CuFeO8Rh4 (F-43m)
functional: r²SCAN+U
average volume per atom: 11.0 Å³/atom

AgF7Sr2 (C2)
functional: r2SCAN
ρ_calc: 4.12 g/cm³
formation energy with respect to competing phases: 28 meV atom⁻¹
cohesive energy Ec: 4.27 eV per atom

VMnH4 (I41/amd)
functional: r2SCAN
reaction energy for H2 evolution: 0.07 eV per molecule
relative mass loss Δm/m0 for the first H2 release step: 0.92 %

CO4Zr3 (R-3m)
functional: r²SCAN+rVV10
ρ_calc: 6.28 g/cm³
cohesive energy Ec: 7.64 eV per atom

S3SnTl4 (Cm)
functional: r²SCAN+rVV10
shear modulus: 4.6 GPa
Young modulus: 12.8 GPa

NOPZr2 (Pmmn)
functional: r²SCAN+rVV10
ρ_calc: 5.61 g/cm³
formation energy with respect to competing phases: 11 meV atom⁻¹
cohesive energy Ec: 6.91 eV per atom

Ti2GaSi (P4/mmm)
functional: r2SCAN
ρ_calc: 5.40 g/cm³
formation energy with respect to competing phases: 151 meV atom⁻¹
cohesive energy Ec: 4.75 eV per atom
D(EF): 0.47 per eV per atom

Cs3O2Ru (P42/mnm)
functional: r2SCAN
magnetic moment: 0.50 μB per atom

Ni2TeS2 (P-3)
functional: r²SCAN+rVV10
magnetic moment: 0.04 μB per atom

CGaTa (P4/nmm)
functional: r2SCAN
average volume per atom: 14.7 Å³/atom

SrP2Se6 (P21)
functional: r2SCAN
magnetic moment: 0.00 μB per atom

CdCs2Ge4 (331) (F-43m)
functional: r2SCAN
surface energy per unit area: 0.30 J/m²

AlGa3O3 (P63/mmc)
functional: r2SCAN
average volume per atom: 11.9 Å³/atom

Co2B2O3Se3 (P1)
functional: r²SCAN+rVV10
maximum atomic magnetic moment μ_max: 1.53 μB
magnetisation μ0M: 0.02 T
modulus of the electron spin polarization P(EF): 9 %

HgNi3O4 (P-3m1)
functional: r²SCAN+U
shear modulus: 32 GPa
Young modulus: 91 GPa

BiMo2O10 (P21/m)
functional: the RPA on the spins' coupling
remark: too small to rank the orders
energy gain of the best antiparallel spin arrangement over parallel alignment in the random phase approximation: 0.0 meV per magnetic atom

CaCoN (P42/mmc)
functional: PBEsol
shear modulus: 63 GPa
Young modulus: 160 GPa

Fe3Se5Ta (C2)
functional: r²SCAN+rVV10
ρ_calc: 6.20 g/cm³
formation energy with respect to competing phases: 33 meV atom⁻¹
cohesive energy Ec: 4.60 eV per atom
D(EF): 0.27 per eV per atom

AuLuScTc (P4/nmm)
functional: PBEsol
E_form: -0.50 eV per atom

m-zirconium(IV) oxide (110)
functional: r2SCAN
surface energy per unit area: 1.46 J/m²
experimental value: ZrO2 (monoclinic, P21/c): mean surface energy = 1.9 J/m² (surface enthalpy, derived from experimental data)

CoFeNb2 (Fm-3m)
functional: r2SCAN
average volume per atom: 14.6 Å³/atom

Au2HfS3 (P-3m1)
functional: r²SCAN+rVV10
ρ_calc: 8.01 g/cm³
formation energy with respect to competing phases: 42 meV atom⁻¹
cohesive energy Ec: 4.81 eV per atom

InAlBi2 (R-3m)
functional: r²SCAN+rVV10
magnetic moment: 0.00 μB per atom

Al2Ge2K3Mn5O18 (C2/m)
functional: r²SCAN+rVV10
average volume per atom: 11.4 Å³/atom